PBEsol run on ordered CdSnAs0.5Sb1.5 in #5, -1.5% (100) biaxial strain finished: volume = 32 Å³/atom
r2SCAN run on Hg3Zn4S3Te4 in R3m finished: volume = 27 Å³/atom
SevenNet-l3i5 (machine-learned potential) run on RhSrBaH5 in #44, +2.4% [100] uniaxial strain finished: volume = 15 Å³/atom
PET-OMat-S (machine-learned potential) run on Rh5VNb4 in #123, +0.75% (001) biaxial strain finished: volume = 16 Å³/atom
PBEsol run on Mo2W3Ta3 in #71, -2.4% [001] uniaxial strain finished: volume = 16 Å³/atom
PET-OMat-S (machine-learned potential) run on Nb2Ta2SiC2 in #160, +1.2% (0001) biaxial strain finished: volume = 14 Å³/atom
r2SCAN run on Pu2O2Se in #164 finished: volume = 19 Å³/atom
PBEsol run on Y4PtAl3 in Pmm2, -1.5% biaxial strain in the (010) plane finished: volume = 23 Å³/atom
PBEsol run on SnTiBa2O6 in #225, -2.25% (001) biaxial strain finished: volume = 13 Å³/atom
r2SCAN run on Sn6Ru5Fe in #12 finished: volume = 19 Å³/atom
r2SCAN run on ZnAu3V2 in #123 finished: volume = 16 Å³/atom
optB88-vdW run on BiBaF6 in #166, P = 4 GPa finished: volume = 16 Å³/atom
PBEsol run on SnGeSi4 in #164 finished: volume = 23 Å³/atom
r2SCAN run on CuNi2Pd4Co in #99 finished: volume = 13 Å³/atom
MACE-MPA-0 (machine-learned potential) run on Pb3Sc6Cd2Mg in #12 finished: volume = 23 Å³/atom
r2SCAN run on Al2GaIn3N6 in #1 finished: volume = 13 Å³/atom